First-principles data

Within PBEsol, SiSn [R3m] is found to have a formation energy per atom of 0.14 eV/atom.